{"formula": "palladium diselenide", "sg": "Pbca, orthorhombic", "case": "neutral Se_i, in the selenium-rich limit, using a cell of 24 atoms", "xc": "r2SCAN", "remark": "doubtful: it includes the strain energy of another functional's geometry", "E_form [eV]": 3.5}
{"formula": "WSSe", "sg": "P-3m1, trigonal", "case": "neutral V_S, (0001) biaxial strain ε = +1.5% (indexed on the ordered crystal's axes), 24 atoms per cell, elemental reference states", "xc": "PBE+D3(BJ)", "E_form [eV]": 3.8}
{"formula": "ordered Ge0.5Si0.5SSe", "sg": "C2, monoclinic", "case": "neutral Ge_Si, 30-atom cell, μi = μi(pure element)", "xc": "PET-OMAD-S (machine-learned potential)", "E_form [eV]": 0.8}
{"formula": "ordered Mg0.6Zn0.4O", "sg": "R-3m, rhombohedral", "case": "neutral V_Zn, 40-atom cell, μi = μi(pure element)", "xc": "r2SCAN", "remark": "doubtful: it includes the strain energy of another functional's geometry", "E_form [eV]": 6.0}
{"formula": "intermetallic LaCuGa3", "sg": "I4mm, tetragonal", "case": "neutral Ga_Cu, 25-atom cell, μi = μi(pure element)", "xc": "optB88-vdW", "remark": "doubtful: it includes the strain energy of another functional's geometry", "E_form [eV]": 0.1}
{"formula": "CrPAs", "sg": "C2/m, monoclinic", "case": "neutral P_As, 36-atom cell, μi = μi(pure element)", "xc": "PBEsol", "E_form [eV]": -0.4}
{"formula": "cobalt zirconium silicide (Co2ZrSi2)", "sg": "Fmmm, orthorhombic", "case": "neutral V_Si, (110) biaxial strain ε = -1% (indexed on the ordered crystal's axes), 25 atoms per cell, elemental reference states", "xc": "r2SCAN", "remark": "doubtful: it includes the strain energy of another functional's geometry", "E_form [eV]": 3.9}
{"formula": "HfNbCN", "sg": "P4/mmm, tetragonal", "case": "neutral V_Hf, (001) biaxial strain ε = +1.5% (indexed on the ordered crystal's axes), 32 atoms per cell, elemental reference states", "xc": "AM05", "remark": "doubtful: it includes the strain energy of another functional's geometry", "E_form [eV]": 4.3}
{"formula": "intermetallic Au2In3Sn", "sg": "R3m, rhombohedral", "case": "neutral In_i, 24-atom cell, μi = μi(pure element)", "xc": "RPBE", "remark": "doubtful: it includes the strain energy of another functional's geometry", "E_form [eV]": 2.5}
{"formula": "tungsten molybdenum silicide (W2MoSi6)", "sg": "C222, orthorhombic", "case": "neutral W_Mo, 36-atom cell, μi = μi(pure element)", "xc": "PBE", "remark": "doubtful: it includes the strain energy of another functional's geometry", "E_form [eV]": 0.6}
{"formula": "rhenium nitride tetrachloride", "sg": "I4, tetragonal", "case": "neutral V_Re, 24-atom cell, μi = μi(pure element)", "xc": "r2SCAN+rVV10", "remark": "doubtful: it includes the strain energy of another functional's geometry", "E_form [eV]": 5.5}
{"formula": "ScInN2", "sg": "R-3m", "case": "neutral In vacancy, 28-atom cell, from the pure elements", "xc": "r2SCAN", "remark": "doubtful: it includes the strain energy of another functional's geometry", "E_form [eV]": 5.2}
{"formula": "ordered In0.4Al0.6As", "sg": "C2, monoclinic", "case": "neutral In_As (site 3 of 3), 40-atom cell, μi = μi(pure element)", "xc": "PET-OMat-S (machine-learned potential)", "E_form [eV]": 2.9}
{"formula": "Si2GeO6", "sg": "C2", "case": "neutral Si-on-Ge antisite, 36-atom cell, from the pure elements", "xc": "PBE", "remark": "doubtful", "E_form [eV]": -3.6}
{"formula": "indium gallium aluminum antimonide (InGa3Al2Sb6)", "sg": "P3m1, trigonal", "case": "neutral V_Sb (site 5 of 6), 36-atom cell, μi = μi(pure element)", "xc": "LDA", "remark": "doubtful: it includes the strain energy of another functional's geometry", "E_form [eV]": 3.6}
{"formula": "gallium monoselenide", "case": "neutral V_Ga in a sheet, in the selenium-rich limit, using a cell of 36 atoms", "xc": "PET-OMat-S (machine-learned potential)", "E_form [eV]": 1.1}